{"formula": "Ba2LaRhO6", "sg": "No. 225", "case": "(110) surface, 6.0 Å film", "xc": "PBEsol", "E_vac − E_CBM [eV]": 3.39}
{"formula": "magnesium zirconate", "sg": "No. 148", "case": "(11-20) surface, 10.7 Å film", "xc": "r2SCAN+SOC", "E_vac − E_CBM [eV]": 2.55}
{"formula": "In3Se2S2", "sg": "No. 12", "case": "(110) surface, 14.8 Å film", "xc": "BEEF-vdW", "E_vac − E_CBM [eV]": 5.23}
{"formula": "Pb4SnSe4Te", "sg": "No. 8", "case": "(010) surface, 8.7 Å film", "xc": "PBEsol", "E_vac − E_CBM [eV]": 3.81}
{"formula": "K2HfH6", "sg": "No. 189", "case": "(10-10) surface, 10.9 Å film", "xc": "PBEsol", "E_vac − E_CBM [eV]": 0.66}
{"formula": "ordered Mg0.25Zn0.75O", "case": "(100)-oriented film, about 11 Å thick", "xc": "PBEsol", "E_vac − E_CBM [eV]": 3.75}
{"formula": "ordered In0.5Ga0.5O", "sg": "No. 166", "case": "(11-20) surface, 6.0 Å film", "xc": "PBEsol", "E_vac − E_CBM [eV]": 4.48}
{"formula": "scandium niobate", "sg": "No. 12", "case": "(100) surface, 12.3 Å film", "xc": "r2SCAN+D3(BJ)", "E_vac − E_CBM [eV]": 4.40}